O-deficient site (V_O) with added N close to the a-HfO2/a-SiO2 interface, 1.2 Å deep in a-HfO2, measured from interface 1 by HSE06 (remark: one site in one model; a metastable level; includes a wider rearrangement of the stack; this method missed its lab check) -> E_t − E_v (+2/+1), a-HfO2 2.50 eV, E_t − E_v (+1/0), a-HfO2 2.07 eV